We ran SCAN+rVV10 on Ir2AgPt3Ni2Al8 in Amm2 and found that its electronic DOS in a window of about ±0.4 eV centered on the Fermi energy is 0.320 states/eV per atom. We ran hybrid DFT (HSE06) on Lu substituting for Ta in TaB2 in P-3m1 (1 in 18) and found that its electronic DOS in a window of about ±0.4 eV centered on the Fermi energy is 0.262 states/eV per atom. When In substituting for Pd (site 2 of 3) in RhPd3Te6 in R3 (1 in 12) is calculated with optB88-vdW (remark: doubtful), the electronic DOS in a window of about ±0.4 eV centered on the Fermi energy is 0.510 states/eV per atom. When Sr3Cu4Al2 in C2/m is calculated with MS-B86bl, the electronic DOS in a window of about ±0.4 eV centered on the Fermi energy is 0.498 states/eV per atom. We ran DFT (r2SCAN) on the neutral In vacancy (VIn) (site 2 of 2) in In3AlN2P2 in Pmm2 (32-atom simulation cell) and found that its electronic DOS in a window of about ±0.4 eV centered on the Fermi energy is 0.307 states/eV per atom. When AgCl4 in C2/m is calculated with r2SCAN+rVV10, the electronic DOS in a window of about ±0.4 eV centered on the Fermi energy is 0.424 states/eV per atom. We ran optPBE-vdW on a neutral interstitial H atom (H_i) in Ti2RuAl3 in P63/mmc (36-atom simulation cell) and found that its electronic DOS in a window of about ±0.4 eV centered on the Fermi energy is 0.909 states/eV per atom. We ran hybrid DFT (HSE06) on NbRu5NiAl5 in I-4m2 and found that its electronic DOS in a window of about ±0.4 eV centered on the Fermi energy is 0.290 states/eV per atom. We ran DFT-LDA on BaTi4S8 in R-3m and found that its electronic DOS in a window of about ±0.4 eV centered on the Fermi energy is 0.542 states/eV per atom. We ran DFT (r2SCAN) on Sc5P4Se in I4/m and found that its electronic DOS in a window of about ±0.4 eV centered on the Fermi energy is 0.203 states/eV per atom. When the neutral Sn vacancy (VSn) (site 1 of 3) in LaTa6Sn6 in P6/mmm (26-atom simulation cell) is calculated with DFT (r2SCAN), the electronic DOS in a window of about ±0.4 eV centered on the Fermi energy is 0.521 states/eV per atom. When neutral Zr on the Mg site (ZrMg) in Mg4Zr5 in I4/mmm (27-atom simulation cell) is calculated with r2SCAN+rVV10+SOC, the electronic DOS in a window of about ±0.4 eV centered on the Fermi energy is 0.968 states/eV per atom. We ran hybrid DFT (HSE06) on La2Rh2In3 in C2/m and found that its electronic DOS in a window of about ±0.4 eV centered on the Fermi energy is 0.518 states/eV per atom. When the neutral Ag vacancy (VAg) in BaAg2Al2 in I4/mmm (25-atom simulation cell) is calculated with DFT-LDA, the electronic DOS in a window of about ±0.4 eV centered on the Fermi energy is 0.561 states/eV per atom. We ran hybrid DFT (HSE06) on Ni17PtSi6 in C2 and found that its electronic DOS in a window of about ±0.4 eV centered on the Fermi energy is 0.379 states/eV per atom. When neutral Ga on the Cu site (GaCu) in YCu4Ga8 in C2/m (26-atom simulation cell) is calculated with r2SCAN+D3(BJ), the electronic DOS in a window of about ±0.4 eV centered on the Fermi energy is 0.273 states/eV per atom. When FeZn2Al6 in P31m is calculated with TM, the electronic DOS in a window of about ±0.4 eV centered on the Fermi energy is 0.416 states/eV per atom. When FeCuPd8Pt in Cm is calculated with DFT (r2SCAN), the electronic DOS in a window of about ±0.4 eV centered on the Fermi energy is 0.937 states/eV per atom, the degree of spin polarisation around EF is -23.80 %, the maximum atom-resolved spin moment is 3.534 μB and the mixing enthalpy with respect to C2/m Fe2Pd8Pt and C2/m Cu2Pd8Pt is -7.613 meV atom⁻¹. When substitutional In on the Hf site (InHf) in Hf2Ge in I4/mcm (substituted fraction x = 1/16) is calculated with r2SCAN+SOC, the electronic DOS in a window of about ±0.4 eV centered on the Fermi energy is 0.452 states/eV per atom. We ran MS-B86bl on Nb4Mo4O19N in I4mm and found that its electronic DOS in a window of about ±0.4 eV centered on the Fermi energy is 0.267 states/eV per atom. When Ba2SrMg in P4/mmm is calculated with HSE03, the electronic DOS in a window of about ±0.4 eV centered on the Fermi energy is 1.118 states/eV per atom. We ran DFT (r2SCAN) on ZrPtGa in P63/mmc and found that its electronic DOS in a window of about ±0.4 eV centered on the Fermi energy is 0.565 states/eV per atom. We ran BEEF-vdW on substitutional Zr on the Ta site (ZrTa) in TaNbW4 in P-3m1 (substituted fraction x = 1/6) and found that its electronic DOS in a window of about ±0.4 eV centered on the Fermi energy is 0.557 states/eV per atom. We ran DFT (r2SCAN) on MgFeRhPt in F-43m and found that its electronic DOS in a window of about ±0.4 eV centered on the Fermi energy is 0.668 states/eV per atom, its degree of spin polarisation around EF is -62.26 % and its maximum atom-resolved spin moment is 3.524 μB.